Computed values

- an O vacancy near the interface of SiO2 on Si0.75Ge0.25(001) strained to Si, 0.9 Å into the Si0.75Ge0.25 from interface 1, total charge 0, reaction: Si-Si + H2O → Si-OH + H-Si: r2SCAN + harmonic transition-state theory (remark: one path at one site in one model; the bonds that change differ from those named; only H's modes are counted, with one too many at the saddle; no tunnelling; not checked against measurements) kinetic isotope effect on the reverse rate constant, k$_H$/k$_D$, at 125 °C 0.7, kinetic isotope effect on the reverse rate constant, k$_H$/k$_D$, at 400 °C 0.8